{"compound": "Al8Au3Ni", "space_group": "Pm-3m", "method": "DFT-LDA", "remark": "doubtful", "density of states within about 0.4 eV of the Fermi energy [states/eV per atom]": 0.302}
{"compound": "PtCuF6", "space_group": "R-3", "system": "under uniaxial strain of -1% in the [0001] direction", "method": "GGA-PBEsol", "density of states within about 0.2 eV of the Fermi energy [states/eV per atom]": 0.684, "spin polarisation of the electronic states near the Fermi level [%]": -99.87, "maximum spin magnetic moment on a single atom [μB]": 0.661, "total energy per atom referenced to zero strain [meV per atom]": 0.214, "uniaxial stress (tension positive) [GPa]": -0.478}
{"compound": "PbTe3", "space_group": "P4/mmm", "method": "GGA-PBEsol", "formation enthalpy [eV atom⁻¹]": -0.14}
{"compound": "Ni2LaPN", "space_group": "Cmcm", "method": "optPBE-vdW", "density of states within about 0.2 eV of the Fermi energy [states/eV per atom]": 0.695}
{"compound": "Li4CuNF2", "space_group": "Immm", "method": "DFT-LDA", "average volume per atom [A^3/atom]": 11.2}
{"compound": "CrS2", "space_group": "P-3m1", "method": "MS1", "density of states within about 0.4 eV of the Fermi energy [states/eV per atom]": 0.523, "spin polarisation of the electronic states near the Fermi level [%]": 65.37, "maximum spin magnetic moment on a single atom [μB]": 2.616}
{"compound": "V3NbCo4", "space_group": "I4/mmm", "method": "PET-OMat-S (machine-learned potential)", "formation enthalpy [eV atom⁻¹]": -0.08}
{"compound": "Cd5PbTe6", "space_group": "R3", "method": "M05-2X", "calculated direct band gap [eV]": 4.114}
{"compound": "VSr3AsO8", "space_group": "R3m", "method": "GGA-PBEsol", "remark": "doubtful", "m_e* [m_e]": 4.89}
{"compound": "Al2Co3Sc", "space_group": "P4/mmm", "method": "GGA-PBEsol", "average volume per atom [A^3/atom]": 12.3}
{"compound": "InGeBi", "space_group": "Cm", "method": "GGA-PBEsol", "average volume per atom [A^3/atom]": 24.9}
{"compound": "Al3CoRu2", "space_group": "P4/mmm", "method": "RPA@r²SCAN", "formation enthalpy [eV atom⁻¹]": -0.60}
{"compound": "ordered Ge0.875Si0.125", "space_group": "Cm", "method": "GFN1-xTB (tight binding)", "min. optical phonon freq. at Γ (imag. as negative) [cm^-1]": 51.84}
{"compound": "ordered Pb2SnSTe1.5Se0.5", "space_group": "C2", "method": "HSE06 hybrid DFT", "remark": "doubtful", "hole conductivity effective mass (directional harmonic mean) [m_e]": 0.120}
{"compound": "ordered AuMg0.5Zn0.5As", "space_group": "P-4m2", "method": "HSE06 hybrid DFT", "min. optical phonon freq. at Γ (imag. as negative) [cm^-1]": -47.44}
{"compound": "NaSe2F2", "space_group": "C2/m", "method": "HSE06 hybrid DFT", "Debye temperature from elastic constants [K]": 222.0}
{"compound": "PdKRbBr4", "space_group": "Pmmm", "method": "GGA-PBEsol", "remark": "doubtful", "hole conductivity effective mass (directional harmonic mean) [m_e]": 2.964}
{"compound": "ordered Al3Mo0.5W0.5Co2", "space_group": "I4/mmm", "method": "PET-OMat-S (machine-learned potential)", "min. optical phonon freq. at Γ (imag. as negative) [cm^-1]": 97.29}
{"compound": "cerium oxyselenide (Ce2O2Se)", "space_group": "P-3m1", "method": "MACE-MPA-0 (machine-learned potential)", "min. optical phonon freq. at Γ (imag. as negative) [cm^-1]": 99.49}
{"compound": "ordered KBeAs0.25P0.75", "space_group": "Imm2", "method": "GGA-PBEsol", "bulk modulus B [GPa]": 47}
{"compound": "In6Cd2Sr2O12Te", "space_group": "Fmm2", "method": "SevenNet-0 (machine-learned potential)", "average volume per atom [A^3/atom]": 22.4}
{"compound": "Al6Zn2Au", "space_group": "P-62m", "method": "r²SCAN+rVV10", "average volume per atom [A^3/atom]": 16.2}
{"compound": "ordered In0.25Ga0.75P0.5Sb0.5", "space_group": "R3m", "system": "under +4.5% shear between [11-20] and [1-100]", "method": "HSE06 hybrid DFT", "calculated band gap [eV]": 0.00}
{"compound": "Nb4SiC2P", "space_group": "P-6m2", "method": "SCAN", "density of states within about 0.2 eV of the Fermi energy [states/eV per atom]": 0.325}
{"compound": "Cu2YLaO4", "space_group": "P-3m1", "system": "superlattice with 1/1 periodicity", "method": "r2SCAN meta-GGA", "average volume per atom [A^3/atom]": 16.7}
{"compound": "AgY2In", "space_group": "P4/mmm", "method": "HSE06 hybrid DFT", "min. optical phonon freq. at Γ (imag. as negative) [cm^-1]": 86.15}
{"compound": "Bi6Ca4O13", "space_group": "Amm2", "system": "at a pressure of 15 GPa", "method": "GGA-PBEsol", "average volume per atom [A^3/atom]": 13.8}
{"compound": "AgZnZrHf", "space_group": "P4mm", "method": "GGA-PBEsol", "Debye temperature from elastic constants [K]": 240.4}
{"compound": "CuPd2Fe", "space_group": "P4/mmm", "method": "EAM (force field)", "bulk modulus B [GPa]": 165}
{"compound": "ordered In0.2Ga0.8As0.4P0.6", "space_group": "R3m", "method": "GGA-PBEsol", "remark": "without LO-TO splitting", "highest Γ-point phonon frequency [cm^-1]": 371}
{"compound": "GdSbO4", "space_group": "P2/c", "method": "optB86b-vdW+U", "m_e* [m_e]": 0.41}
{"compound": "hafnium oxide (HfO2)", "space_group": "Pa-3", "system": "fixed RuO2 cell", "method": "r2SCAN meta-GGA", "average distance from each atom to its closest neighbor [Å]": 1.977, "average nearest-neighbor distance at the 6-coordinate Hf site [Å]": 1.977}